At the r2SCAN meta-GGA level, Mg3FePt12 (P4/mmm, No. 123) shows a B0 of 215 GPa.

According to r2SCAN meta-GGA, SrCa2MoO6 (P-1, No. 2) has a net magnetization of 0.00 μ_B/atom.

According to r2SCAN meta-GGA, TiPt5Si (P4/mmm, No. 123) has an E_form of -0.90 eV atom⁻¹.

According to r2SCAN meta-GGA, silver tungsten sulfide (I-42m, No. 121) has a shear modulus of 11 GPa and a Young's modulus (Y) of 28 GPa.

According to learned potential, on a structure that it relaxed and DFT didn't, a (100)-oriented surface of Zn35PtTe36 (Pmm2, No. 25) has a MLIP adsorption energy of H (MLIP-relaxed structure, no DFT relaxation) of 0.01 eV.

At the r2SCAN meta-GGA level, antifluorite magnesium germanide shows a volume per atom of 21.5 Å^3/atom.

According to r2SCAN meta-GGA, MgZn(CN2)2 (I212121, No. 24) has a B0 of 69 GPa.

According to r2SCAN meta-GGA, Re2BC (P-6m2, No. 187) has a volume per atom of 10.2 Å^3/atom.